{"formula": "otherwise Cl-covered Si(001) with a (2×1) reconstruction", "case": "reaction GeH3CH3(g) → GeH2CH3* + H* (dissociative adsorption) at the two atoms of one dimer (bare Si and bare Si), 2.36 nm² surface cell", "xc": "HSE06-D3(BJ)//r²SCAN+rVV10", "remark": "not checked against measurements", "adsorption energy prior to reaction, negative for binding [eV]": -0.96, "energy change on going from the separated reactants to the product [eV]": -2.76}
{"formula": "OH-terminated α-cristobalite SiO2(101) (4.9 single silanols/nm²)", "case": "etch step F2(g) → F (near the surface, with no covalent bond to it) + F (on the site's own Si), with none of the surface's bonds parted, where F isn't free, but shares its unpaired electron with O, 2.1 Å away (the first reaction of F2 near the Si-O back bond of (*O)3SiF), 1.63 nm² surface cell", "xc": "HSE06-D3(BJ)//r²SCAN+rVV10 with a ωB97M-V cluster correction", "remark": "not checked against measurements", "pre-reaction adsorption energy, negative for a bound state [eV]": -0.08}
{"formula": "Si0.5Ge0.5(100), with OH on each dimer's Si and H on its Ge, on alternate sides of the row", "case": "etch step (*Ge)2(*GeH)Si(OH) + HBr(g) → (*Ge)2(*GeH)SiBr + H2O(g) (HBr replacing OH), at the Si that starts bonded to O at 1.66, Ge at 2.39, Ge at 2.39 and Ge at 2.46 Å, whose 1.66 Å bond breaks, 1.22 nm² cell", "xc": "HSE06-D3(BJ)//r²SCAN+rVV10 with a CCSD(T) cluster correction", "remark": "not checked against measurements; one random arrangement of the alloy", "pre-reaction adsorption energy (negative = favorable) [eV]": -0.39, "reaction energy ΔE_r (free reactants → free products) [eV]": -0.32, "adsorbed product complex energy with respect to the isolated reactants [eV]": -0.69, "energy required to desorb the volatile reaction product [eV]": 0.37}